First-principles data

formula & space group & case & theory & remark & Seebeck coefficient S at T = 300 K and doping concentration 1e+18 cm⁻³ [μV K⁻¹] & Seebeck coefficient S at T = 300 K and doping concentration 1e+19 cm⁻³ [μV K⁻¹] & Seebeck coefficient S at T = 300 K and doping concentration 1e+20 cm⁻³ [μV K⁻¹] & Seebeck coefficient S at T = 300 K and doping concentration 1e+21 cm⁻³ [μV K⁻¹] \\
\hline
ordered Sr0.25Ca0.75TiO3 & Pm & holes in the valence band & HSE06 with spin–orbit coupling & - & 725 & 527 & 332 & 159 \\
YAsS & Pnma & conduction-band electrons & r2SCAN with spin–orbit coupling & The undoped crystal's own electrons and holes change the coefficient by 10 μV/K or more up to 10¹⁹ per cm³ at 300 K, up to 10²⁰ at 600 K and up to 10²⁰ at 900 K, and the second set's often at heavier doping and lower temperature too. Those values hang on the gap, and on giving electrons and holes the same relaxation time. r2SCAN usually makes a gap too narrow. HSE06 gives these bands a gap of 0.09 eV & -111 & -235 & -116 & -21 \\
Sn3S4 & C2/m & conduction-band electrons & r2SCAN with spin–orbit coupling & The undoped crystal's own electrons and holes change the coefficient by 10 μV/K or more up to 10¹⁸ per cm³ at 600 K and up to 10¹⁹ at 900 K, and the second set's often at heavier doping and lower temperature too. Those values hang on the gap, and on giving electrons and holes the same relaxation time. r2SCAN usually makes a gap too narrow. HSE06 gives these bands a gap of 0.73 eV & -351 & -163 & -61 & -53 \\
Ga2MoO6 & P42/mnm & holes in the valence band & HSE06 with spin–orbit coupling & - & 562 & 364 & 178 & 47 \\